{"compound": "AsCuFeO₆", "space_group": "C2/c, no. 15", "method": "r2SCAN+U", "formation enthalpy [eV atom⁻¹]": -1.09}
{"compound": "Al₁₁CoMg₁₇", "space_group": "Cm, no. 8", "method": "DFT-r2SCAN", "formation enthalpy [eV atom⁻¹]": -0.02}
{"compound": "NiO₈P₂Pb₂", "space_group": "P2₁/c, no. 14", "method": "r2SCAN+U", "formation enthalpy [eV atom⁻¹]": -2.11}
{"compound": "Au2TcBr6", "space_group": "C2/c", "method": "r2SCAN+rVV10", "formation enthalpy [eV atom⁻¹]": -0.32}